Simulation summary

We ran r2SCAN + one-dimensional multiphonon theory with HSE06 coupling on interstitial N in HfZrO4 (Pc) (net spin 0 μB at charge -1 and 1 μB at charge -2) (remark: one charge is never the lowest (negative U); the host also self-traps holes; other routes probably dominate; such values missed their lab check badly, and real capture can be far faster) and found that its direct multiphonon capture cross-section at 300 K (hole capture at charge -2) is 3.3e-19 cm².
We ran r2SCAN + one-dimensional multiphonon theory with HSE06 coupling on Ca on Hf's site next to interstitial H in monoclinic HfO2 (P21/c) (net spin 1 μB at charge +2 and 0 μB at charge +1) (remark: the same atoms are lower as another defect; one charge would lose its carrier to a band; the host also self-traps holes; from an extrapolated curve; such values missed their lab check badly, and real capture can be far faster) and found that its direct multiphonon capture cross-section at 300 K (hole capture at charge +1) is 2.1e-21 cm².
When Ge on Al's site next to a vacancy of O in alpha-Al2O3 (R-3c) (net spin 0 μB at charge +3 and 1 μB at charge +2, in a metastable form at charge +3) is calculated with HSE06 + one-dimensional multiphonon theory (remark: one charge is never the lowest (negative U); the pair isn't bound at some charges; the repulsion is overstated; such values missed their lab check badly, and real capture can be far faster), the direct multiphonon capture cross-section at 300 K (hole capture at charge +2) is 1.2e-22 cm², the direct multiphonon capture cross-section at 150 K (hole capture at charge +2) is 2.4e-24 cm², the direct multiphonon capture cross-section at 450 K (hole capture at charge +2) is 8.4e-22 cm², the direct multiphonon capture coefficient at 300 K (hole capture at charge +2) is 9.6e-16 cm³/s and the activation energy of the capture cross-section near 300 K (hole capture at charge +2) is 0.13 eV.
We ran DD-r2SCAN + one-dimensional multiphonon theory with HSE06 coupling on a Sn–vacancy defect pair (Sn(In)–V(Zn)) in InGaZnO4 (indium gallium zinc oxide) (P2/m) (with its cations ordered, on the In site with 6 O neighbours at a mean 2.19 Å, net spin 1 μB at charge 0 and 0 μB at charge -1) (remark: one charge is never the lowest (negative U); the carrier changes its orbital on the way; such values missed their lab check badly, and real capture can be far faster) and found that its direct multiphonon capture cross-section at 300 K (electron capture at charge 0) is 1.9e-19 cm².